Calculated properties

MACE-MPA-0+D3(BJ) (machine-learned potential) predicts that a P(O) center (5-fold site) in monoclinic Ba2LaNbO6 [No. 12] (1 of 24 replaced) has a substitutional energy of 6.24 eV.
optB88-vdW predicts that an O(N) center (next to 1 Al, 1 Ge and 2 Mg) in monoclinic MgAl2GeN4 [No. 6] (1 of 16 replaced) (remark: doubtful: it includes the strain energy of another functional's geometry) has a substitutional energy of -1.62 eV.
MACE-MPA-0 (machine-learned potential) gives a vanadium substitutional on molybdenum in orthorhombic MoPt2Si3 [No. 26] (1 of 4 replaced) a substitutional energy of 0.08 eV.
r²SCAN predicts that N substituting for C (next to 2 Ge and 2 Si) in Ge3Si7C2 [Cm] (1 in 6) has a substitutional energy of -0.34 eV.
GGA-PBEsol gives a Fe(Ru) center (site 2 of 2) in rhombohedral Mg3RuO6 [No. 148] (1 of 4 replaced) a substitutional energy of -0.16 eV.
rev-vdW-DF2 gives a K(Ba) center (14-fold site) in hexagonal Ba3Ga2Al3 [No. 194] (1 of 12 replaced) (remark: doubtful: it includes the strain energy of another functional's geometry) a substitutional energy of 1.17 eV.
GGA-PBEsol gives Si substituting for Ga (4-fold site) in SrRh2Ga2 [Cmme] (1 in 12) a substitutional energy of -0.42 eV.
r²SCAN predicts that an Au(Ta) center (site 1 of 3) in orthorhombic pentatantalum trisilicide (Ta5Si3) [No. 69] (1 of 20 replaced) has a substitutional energy of 2.57 eV.
BLYP gives Cd substituting for Nb in fergusonite YNbO4 [C2/c] (1 in 4) (remark: doubtful: it includes the strain energy of another functional's geometry) a substitutional energy of 10.93 eV.
BLYP gives Pt substituting for Ag in Ru6IrAg [P4/mmm] (1 in 4) (remark: doubtful: it includes the strain energy of another functional's geometry) a substitutional energy of -1.96 eV.
r2SCAN+SOC predicts that a Ge(As) center in tetragonal BaCu6As2 [No. 123] (1 of 8 replaced) has a substitutional energy of 0.87 eV.
HSE gives a S(Cl) center in trigonal Cs2LiRhCl6 [No. 164] (1 of 18 replaced) a substitutional energy of 2.28 eV.
PET-OMat-S+D3(BJ) (machine-learned potential) gives a Zn(Al) center (next to 3 P and 1 Sb) in trigonal Ga3AlP3Sb [No. 156] (1 of 6 replaced) a substitutional energy of 0.41 eV.
r²SCAN gives a Cd(Au) center (site 1 of 3) in orthorhombic Ni3Au5 [No. 65] (1 of 20 replaced) a substitutional energy of -0.51 eV.
AM05 predicts that P substituting for C (site 1 of 3) in Y4C5 [Pbam] (1 in 20) (remark: doubtful: it includes the strain energy of another functional's geometry) has a substitutional energy of -1.93 eV.
GGA-PBEsol gives a Mn(Pd) center (10-fold site) in triclinic Pd5S2 [No. 2] (1 of 20 replaced) a substitutional energy of -0.24 eV.
HSE predicts that a P(As) center (site 2 of 2) in tetragonal In4As3Sb [No. 121] (1 of 12 replaced) (remark: doubtful: it includes the strain energy of another functional's geometry) has a substitutional energy of 0.17 eV.
r2SCAN+rVV10 predicts that a Rh(Mg) center in chalcopyrite magnesium silicon arsenide (1 of 16 replaced) (remark: doubtful: it includes the strain energy of another functional's geometry) has a substitutional energy of 2.31 eV.
r²SCAN predicts that a Fe(Co) center in tetragonal CaCoNiGe2 [No. 119] (1 of 5 replaced) (remark: doubtful) has a substitutional energy of 0.47 eV.
r²SCAN predicts that a Pb(Pt) center (11-fold site) in trigonal diplatinum silicide (Pt2Si) [No. 157] (1 of 18 replaced) has a substitutional energy of 2.35 eV.
r²SCAN predicts that Se substituting for Sb (13-fold site) in Ti2Fe3Sb2 [R3m] (1 in 8) has a substitutional energy of 0.71 eV.
SevenNet-0 (machine-learned potential) gives a Cl(F) center (6-fold site) in tetragonal Cs2RbTiF6 [No. 87] (1 of 18 replaced) a substitutional energy of 1.94 eV.
GGA-PBEsol predicts that a P(O) center in ilmenite-type lithium niobate (1 of 24 replaced) has a substitutional energy of 6.58 eV.
r²SCAN gives a S(O) center (2-fold site) in monoclinic NaInGe2O6 [No. 15] (1 of 24 replaced) a substitutional energy of 2.93 eV.